{"compound": "Mg4Pt2AlGe", "space_group": "P-6m2, hexagonal", "method": "r2SCAN meta-GGA", "absorptive part of the interband relative permittivity at 3 eV": 12, "absorptive part of the interband relative permittivity at 5 eV": 7.5}
{"compound": "Hg3(PO4)Cl", "space_group": "P2_13, cubic", "method": "r2SCAN meta-GGA", "shortest P–O bond length [angstrom]": 1.52, "shortest Hg–O bond length [angstrom]": 2.24, "shortest Hg–Cl bond length [angstrom]": 2.79}
{"compound": "Sc3NiPt2", "space_group": "P-3m1, trigonal", "method": "r2SCAN meta-GGA", "real part of the dielectric function at 633 nm": -4.4, "dielectric loss factor ε″ at 633 nm wavelength": 7.0}
{"compound": "YZrSbO6", "space_group": "P-31c", "method": "r2SCAN meta-GGA", "ΔE_f [eV/atom]": -2.92}